r2SCAN+rVV10 with HSE06 band edges gives a TaMoN(001) [P4/nmm]/calcium oxide (100) [Fm-3m] stack (remark: this method failed a lab check: a barrier's change between two metals on one substrate) an electron barrier of 1.51 eV and a hole barrier of 3.80 eV. r2SCAN+rVV10 with HSE06 band edges gives a ruthenium diboride (110) [Pmmn]/zinc sulfide (100) [F-43m] stack (remark: this method failed a lab check: a barrier's change between two metals on one substrate) an electron barrier of 1.77 eV and a hole barrier of 1.63 eV.